Within r²SCAN, KGd(SO$_{4}$)$_{2}$·H$_{2}$O (space group P2$_{1}$/c, No. 14) is found to have a highest phonon frequency ω$_{max}$ of 3670 cm^-1, a highest LO phonon frequency at Γ of 3670 cm^-1, a ⟨ω$_{ph}$⟩ of 624 cm^-1, a Debye temperature from the mean lattice vibrational frequency of 1198 K, a widest gap in the phonon density of states of 1945 cm^-1 and a vibrational zero-point energy of 116.1 meV atom⁻¹.
CsCu$_{3}$S$_{2}$ (cesium copper sulfide) (space group P$\bar{3}$m1, No. 164) (calculated at 300 K) was studied in r²SCAN+rVV10, where its lattice thermal conductivity along the a axis equals 2.1 W/(m K), its b-axis lattice thermal conductivity equals 2.1 W/(m K) and its lattice thermal conductivity along the c axis equals 1.5 W/(m K).